| crystal | space group | system | method | remark | result |
|---|---|---|---|---|---|
| ZrO2 | P42/nmc | interstitial Mn | HSE06 | this charge state isn't settled | distance from the Mn atom to its nearest neighbour, O (charge 0) 2.14 Å; distance from the Mn atom to its nearest neighbour, O (charge -1) 2.14 Å |
| anatase TiO2 | I41/amd | interstitial Mn | HSE06 | this charge state isn't settled | distance from the Mn atom to its nearest neighbour, O (charge +7) 1.66 Å; distance from the Mn atom to its nearest neighbour, O (charge +4) 1.77 Å; distance from the Mn atom to its nearest neighbour, O (charge +3) 1.84 Å; distance from the Mn atom to its nearest neighbour, O (charge +1) 1.99 Å |